Computed values

compound  space group  method  remark  result
OsSn11Ba4O16  P1  r2SCAN  the magnetic order is undecided  largest site-resolved magnetic moment 0.81 μB; J_s 0.04 T; energy of the lowest non-ferromagnetic order relative to the ferromagnetic state 0.0 meV per magnetic atom
CrHfSi  Pnma  r2SCAN  -  largest site-resolved magnetic moment 2.52 μB; J_s 0.00 T; absolute DOS spin polarization at E_F 0.00 %; energy of the lowest non-ferromagnetic order relative to the ferromagnetic state -220 meV per magnetic atom
Mg7Ba6  R-3m  r2SCAN  -  largest site-resolved magnetic moment 0.18 μB; J_s 0.00 T; absolute DOS spin polarization at E_F 0.00 %; energy of the lowest non-ferromagnetic order relative to the ferromagnetic state -11 meV per magnetic atom
MoCu6O8  Pm-3  HSE06  the magnetic order is undecided  largest site-resolved magnetic moment 1.25 μB; J_s 0.00 T; energy of the lowest non-ferromagnetic order relative to the ferromagnetic state -26 meV per magnetic atom
Gd2Zr2N3  C2/m  r2SCAN  -  largest site-resolved magnetic moment 6.96 μB; J_s 0.00 T; absolute DOS spin polarization at E_F 0.00 %; energy of the lowest non-ferromagnetic order relative to the ferromagnetic state -32 meV per magnetic atom
CoFe14Mn  R3m  r2SCAN  -  largest site-resolved magnetic moment 3.33 μB; J_s 2.61 T; absolute DOS spin polarization at E_F 64 %; energy of the lowest non-ferromagnetic order relative to the ferromagnetic state 5 meV per magnetic atom
Co2AlO4  Imma  r²SCAN+U  -  largest site-resolved magnetic moment 2.47 μB; J_s 0.00 T; energy of the lowest non-ferromagnetic order relative to the ferromagnetic state -15 meV per magnetic atom
CoMo3Zr2  P6_3/mmc  r2SCAN  -  largest site-resolved magnetic moment 1.55 μB; J_s 0.00 T; absolute DOS spin polarization at E_F 0.00 %; energy of the lowest non-ferromagnetic order relative to the ferromagnetic state -42 meV per magnetic atom